Simulation summary

B2GP-PLYP-D3(BJ)//ωB97X-D3(BJ) run on gas-phase dissociative electron attachment e⁻ + WCl4(OiPr)2 → WCl4(OiPr)⁻ + OiPr (remark: not checked against measurements) finished: thermochemical threshold energy at 0 K = 0.71 eV
r²SCAN run on Si dangling bond bonded to two C atoms and one N atom near the interface between nitrided SiO2 and 4H-SiC(11-20), 0.6 Å into the 4H-SiC from interface 1, total charge 0, reaction: Si• + H2O → Si-OH + H (remark: one path at one site in one model; the bonds that change differ from those named; the reactants have a lower arrangement; not checked against measurements) finished: forward barrier = 0.73 eV, reaction energy (final less initial state) = -0.15 eV
HSE06 run on cubic yttrium oxide (Ia-3), Ca at the Y position paired with an Y vacancy, ground-state configuration along the migration path (remark: the pair may not be bound; a rival form or path lies close; not checked against measurements) finished: lowest principal value of the elastic dipole (positive if it expands the crystal) (charge -4, Fermi level at the valence band top) = 14.9 eV, middle principal value of the elastic dipole (positive if it expands the crystal) (charge -4, Fermi level at the valence band top) = 15.2 eV, highest principal value of the elastic dipole (positive if it expands the crystal) (charge -4, Fermi level at the valence band top) = 25.6 eV
r2SCAN on r2SCAN+rVV10 geometries run on β-Si3N4(0001) slab terminated by 6.0 NH2 and 6.0 NH per square nanometer of surface, surface N atom (bonded to H and Si, and to Sb of the adsorbate; accepting an H bond from N, donating an H bond to N; level with the adsorbate-free surface's top heavy atom) beside the adsorbed product of the step N-H* + Sb(OEt)3 → N-Sb(OEt)2* + EtOH, areal coverage of 0.67 per square nanometer (remark: the product may have lower forms; less sure, as electrons probably drifted into a level that the hole pulls down) finished: Bader charge of N (with the core hole, counting its charge) = -1.46 e
ωB97X-D3(BJ) run on InF3 + SiH2Cl2 → In(SiHCl2)F2 + HF silylation transition state in the gas phase, on the singlet surface finished: magnitude of the imaginary frequency = 654 cm-1, In-Cl distance (additional bond between the two reactants) = 2.61 Å, In-Cl Mayer bond order (additional bond between the two reactants) = 0.34, total Hirshfeld charge on the first reactant's atoms = -0.13 e
harmonic transition-state theory on rev-vdW-DF2 run on reaction Cu(cod)* → Cu(cyclo[CH2CH2CHCHCH2CHCHCH])* + H* on Al/Cu-terminated θ-CuAl2(101), cod: 1,5-cyclooctadiene (remark: this method missed its lab check on barriers) finished: log10 of the forward rate constant in s⁻¹ (200 °C) = 4.1, log10 of the forward rate constant in s⁻¹ (300 °C) = 5.5, log10 of the forward rate constant in s⁻¹ (400 °C) = 6.5, log10 of the backward rate constant in s⁻¹ (300 °C, per site at unit coverages) = 5.3
ωB97M-V//ωB97X-D3(BJ) run on gaseous Mo(HCOO)CpCl2 finished: ground-state spin multiplicity = 3
HSE06 + one-dimensional multiphonon theory run on anatase TiO2 (I41/amd), Co on Ti's site, net spin 3 μB at charge +2 and 2 μB at charge +1, in a metastable form at charge +2 (remark: the same atoms are lower as another defect; the host also self-traps holes; from an extrapolated curve; such values missed their lab check badly, and real capture can be far faster) finished: direct multiphonon capture cross-section at 300 K (hole capture at charge +1) = 3.5e-16 cm², direct multiphonon capture cross-section at 150 K (hole capture at charge +1) = 2e-16 cm², direct multiphonon capture cross-section at 450 K (hole capture at charge +1) = 4.5e-16 cm², direct multiphonon capture coefficient at 300 K (hole capture at charge +1) = 3.4e-09 cm³/s, activation energy of the capture cross-section near 300 K (hole capture at charge +1) = 0.02 eV
optB86b-vdW on r2SCAN geometries run on tungsten mononitride (WN) (Pm-3m), In at the W position (remark: not checked against measurements) finished: solution energy (against bulk In and bulk W) = 3.96 eV
r2SCAN ΔSCF on r2SCAN+rVV10 geometries run on bare Ge(100), with buckled dimers (p(2×2)), C atom (in CH3; bonded to 3 H, and to Ge of the surface; one of 2 alike) of the adsorbed product of the step InMe2* → InMe* + Me* (earlier: InMe3 dissociates at its bond to Me), coverage 0.78 per nm² (remark: not checked against measurements; the product may have lower forms) finished: core-level C 1s binding-energy shift (relative to C bonded to 3 H and In in gaseous InMe3) = -0.71 eV, initial-state part of the C 1s shift (relative to C bonded to 3 H and In in gaseous InMe3) = 1.11 eV, final-state (screening) part of the C 1s shift (relative to C bonded to 3 H and In in gaseous InMe3) = -1.82 eV
RPBE run on a single Al adatom on Ir(110) (remark: the same calculation in r2SCAN+rVV10 missed its lab check on metal adatoms) finished: adsorption energy from the free atom (negative if bound) = -4.877 eV
BEEF-vdW on rescaled rev-vdW-DF2 geometries run on indiffusion of atomic phosphorus at the aluminum/scandium-terminated Al3Sc(111) surface, from the most stable adsorbed state of P to its most stable absorbed state at depth ≤ 2.15 Å, at 1.1 atoms/nm² (remark: not checked against measurements; the saddle leads to a state with a displaced host atom) finished: overall barrier (without zero-point energy) = 1.79 eV
r²SCAN run on amorphous In-Ga-Zn oxide (In:Ga:Zn = 1:1:2), In atom (bonded to 5 O; 2.66 Å from the defect) at interstitial H (charge +1; as a hydroxyl; nearest metals Zn at 2.5 Å, Zn at 2.5 Å, In at 2.7 Å, In at 2.7 Å and In at 2.7 Å) (remark: such values missed their lab check, which had only other elements; a learned potential made the glass; includes a lasting rearrangement of the glass) finished: quadrupole coupling C_Q of ¹¹⁵In = -248 MHz, field-gradient asymmetry η = 0.75
r²SCAN run on a-In–Ga–Zn–O with cation ratio In:Ga:Zn = 2:1:3, O atom (bonded to 2 Ga and 1 Zn; 2.43 Å from the defect) at an O vacancy (charge +2; the missing O was bonded to 3 In and 1 Ga; nearest metals In at 2.2 Å, In at 2.3 Å, In at 2.5 Å, Ga at 2.6 Å and Ga at 3.1 Å) (remark: not checked against measurements; a learned potential made the glass; without the cell's charged background, about 0.2 eV higher per unit of positive charge; with the core hole its sign may differ) finished: initial-state O 1s binding-energy shift (relative to its element's mean in the defect-free film) = -0.13 eV, initial-state O 1s binding-energy shift (relative to the same atom without the defect) = -0.05 eV
r2SCAN+rVV10 run on otherwise H-saturated Si(110) surface, band of the Si-H stretch of SiH bonded to three Si (2 modes per cell) beside the reacting site before the step SiH2Cl2(g) → SiH2Cl* + Cl* (at two bonded surface atoms (bare Ge and bare Ge)), supercell cross-section 1.3 nm² (remark: not checked against measurements) finished: infrared intensity (per cell, field normal to the surface) = 26 km/mol
r2SCAN+rVV10 run on hydroxylated α-cristobalite SiO2(101) (single silanols, 4.9 OH/nm²), band of the rock of CH3 bonded to O (6 modes per cell) at the reacting site before the step O-Hf(OMe)3* + H2O → O-Hf(OH)(OMe)2* + MeOH (earlier: Hf(OMe)4 monomer binds at O-H and loses OMe as MeOH), supercell cross-section 1.6 nm² (remark: such values missed their lab check in r2SCAN+rVV10) finished: harmonic wavenumber (intensity-weighted mean) = 1180 cm-1, harmonic wavenumber with D in place of H = 913 cm-1
HSE06 run on α-gallium nitride, Sc at the Ga position paired with Zn at the Ga position, charge 0, spin 1/2, about Cs symmetry, nucleus: Sc with 4 N at 2.06 Å, part of the defect, 5.05 Å from the atom with the most spin (remark: transition-metal guests' couplings missed their lab check) finished: isotropic ⁴⁵Sc hyperfine coupling a = 11.4 MHz, axial ⁴⁵Sc hyperfine coupling b (A∥ = a + 2b) = 2.74 MHz
r²SCAN run on missing oxygen atom in a low-density amorphous InGaZnO4 network of 5.24 g/cm³, N = 168 atoms, sample 2 (remark: a learned potential made the glass; not checked against measurements; the RPA puts such levels lower in energy) finished: transition level below conduction band (+2/0, between each charge's most stable site) = -0.18 eV
PBEsol ΔSCF on r2SCAN+rVV10 geometries run on fluorinated m-HfO2(001) with 7.6 bridging F/nm², Cl atom (in Cl3Si; bonded to Si, and to Hf of the surface) of reacted SiCl4 (split into Cl3Si (on Hf and O) and Cl (on Hf)), areal coverage of 0.95 per square nanometer (remark: not checked against measurements; one of several forms of this termination; the surface is metastable, as it has a lower form; other products may be lower) finished: core-level Cl 2p3/2 binding-energy shift (relative to Cl bonded to Si in gaseous SiCl4) = -0.94 eV
r2SCAN with a full core hole run on amorphous oxide of Ga and Zn in the atomic ratio 1:5, O atom (neighbours Zn at 1.90 Å (which has 4 O), Zn at 1.94 Å (4 O), Zn at 1.95 Å (4 O), Zn at 1.99 Å (4 O)), sample 7, generated by quenching, no defect introduced, smeared by 1 eV, energy axis anchored to the peak position measured for ZnO (remark: such values missed their lab check; a learned potential made the glass) finished: onset of the O K-edge absorption (where the cross-section reaches 0.25 Mb) = 532.13 eV, centroid of the O K-edge absorption (over 528 to 548 eV) = 539.10 eV, peak energy of the O K-edge absorption (1st of 3 peaks) = 534.4 eV, peak energy of the O K-edge absorption (2nd of 3 peaks) = 537.9 eV, peak energy of the O K-edge absorption (3rd of 3 peaks) = 545.5 eV
PBEsol run on Ru (P63/mmc), adsorbed atomic B on the (0001) surface, unreconstructed, with the A step (close-packed, with a square microfacet), on the vicinal (01-19) surface with terraces 10.5 Å wide on average, between A and B steps in turn, one B per 8.1 Å of step, with B at the step, in an fcc hollow, bonded to 1 Ru of the step's foot and 2 Ru of the terrace finished: height above the unrelaxed step edge = -0.86 Å, offset from the unrelaxed step edge towards the lower terrace = 3.11 Å, shortest B-Ru distance = 2.00 Å
rev-vdW-DF2 run on AlH(CH3)* on Al/Ir-terminated IrAl(110) precovered with 9.8 F*/nm², cell cross-section 1.02 nm^2 (remark: this method missed its lab check on clean surfaces; the surface itself rearranges; the layer rearranges into a higher form than its reference, and a lower one may exist; the layer has a lower arrangement that the search missed; the search may have missed a lower arrangement of the layer; may include a further rebuilding of the surface) finished: formation energy (against Al(s) and CH4(g)) = -3.14 eV
rev-vdW-DF2 run on reaction Ni(iPr-amd)2* → Ni(CH3CH(CH3)NC(CH2)NCH(CH3)CH3)(iPr-amd)* + H* on Ni/Si-terminated NiSi(111) precovered with 3.9 CH3 per nm², 1.54 nm² cell, iPr-amd: N,N'-diisopropylacetamidinate (remark: this method missed its lab check on clean surfaces' barriers; the surface itself rearranges; the layer rearranges into a higher form than its reference, and a lower one may exist; the clean surface was searched harder than the layer; it binds differently on the clean surface) finished: energy of the transition state less that on the clean surface, both relative to the gas = 2.82 eV
PBEsol on HSE06 geometries run on α-alumina (R-3c), Mg at the Al position paired with Zr at the Al position, charge -1, spin 1/2, about C1 symmetry, nucleus: Zr with 6 O at 1.97 to 2.21 Å, part of the defect and with the most spin finished: net spin on the atom (in its Voronoi cell) = 0.662 electrons